{"formula": "CuInSb", "sg": "P3m1", "case": "same cell size and shape as AuInSb", "xc": "hybrid DFT (HSE06)", "calculated bandgap energy [eV]": 0.0}
{"formula": "RhBiSe", "sg": "P2₁3", "case": "same cell size and shape as RhSbSe", "xc": "GW (G₀W₀@r2SCAN)", "calculated bandgap energy [eV]": 1.0}
{"formula": "Co₂PdNi₃As₃", "sg": "Amm2", "xc": "hybrid DFT (HSE06)", "calculated bandgap energy [eV]": 0.0}
{"formula": "Sn₅PbS₂Se₄", "sg": "C2/m", "xc": "SOGGA", "calculated bandgap energy [eV]": 0.0}
{"formula": "caesium dichlorobromide (CsBrCl₂)", "sg": "R-3m", "xc": "hybrid DFT (HSE06)", "calculated bandgap energy [eV]": 3.8}
{"formula": "AlGaN₂", "sg": "P4/mmm", "xc": "hybrid DFT (HSE06)", "calculated bandgap energy [eV]": 2.5}
{"formula": "gold difluoride (AuF₂)", "sg": "Cmce", "case": "+2% strain along the [001] axis, no transverse cell relaxation", "xc": "HSE06+D3(BJ)", "calculated bandgap energy [eV]": 0.0}
{"formula": "Li2YSbTe4", "sg": "P2/m", "xc": "hybrid DFT (HSE06)", "calculated bandgap energy [eV]": 1.3}
{"formula": "K₂CdBr₂Cl₂", "sg": "C2/m", "case": "-2.25% isotropic strain within the (001) plane", "xc": "DFT-PBEsol", "calculated bandgap energy [eV]": 3.2}
{"formula": "YTaO4", "sg": "P4/nbm", "xc": "HISS", "calculated bandgap energy [eV]": 6.8, "expt.": "YTaO4 (phase not stated): optical gap = 5.1 eV (absorbance spectrum)"}
{"formula": "HfZr₂C", "sg": "Cmmm", "xc": "hybrid DFT (HSE06)", "calculated bandgap energy [eV]": 0.0}
{"formula": "Os₃Al", "sg": "Fm-3m", "xc": "hybrid DFT (HSE06)", "calculated bandgap energy [eV]": 0.0}
{"formula": "Cs₂NaRhF₆", "sg": "Fm-3m", "xc": "hybrid DFT (HSE06)", "calculated bandgap energy [eV]": 4.4}
{"formula": "CoSnF₆", "sg": "R-3", "xc": "hybrid DFT (HSE06)", "calculated bandgap energy [eV]": 3.8}
{"formula": "RhPCl₂", "sg": "P3m1", "xc": "r2SCAN+rVV10", "calculated bandgap energy [eV]": 2.1}
{"formula": "In₂NAs", "sg": "P3m1", "xc": "HISS+SOC", "calculated bandgap energy [eV]": 0.0}
{"formula": "Rb₂Cu₂HfS₄", "sg": "C222", "case": "+3% strain along the [001] axis, no transverse cell relaxation", "xc": "DFT-PBEsol", "calculated bandgap energy [eV]": 2.0}
{"formula": "ZrWV₂", "sg": "Fm-3m", "xc": "hybrid DFT (HSE06)", "calculated bandgap energy [eV]": 0.0}
{"formula": "In3BP4", "sg": "Pmm2", "case": "on the lattice of Ga3BP4", "xc": "HSE12s", "calculated bandgap energy [eV]": 0.6}
{"formula": "Sc2InN", "sg": "R-3m", "xc": "WC", "calculated bandgap energy [eV]": 0.0}
{"formula": "W₃MoN₄", "sg": "P-6m2", "xc": "SOGGA11", "calculated bandgap energy [eV]": 0.0}
{"formula": "CsRb2Au3Bi2", "sg": "R-3m", "xc": "HISS+SOC", "calculated bandgap energy [eV]": 1.4}
{"formula": "MgIn₂SeS₃", "sg": "P1", "xc": "DFT (r2SCAN)", "calculated bandgap energy [eV]": 2.2}
{"formula": "Sr2STe", "sg": "P4/mmm", "xc": "DFT (r2SCAN)", "calculated bandgap energy [eV]": 2.4}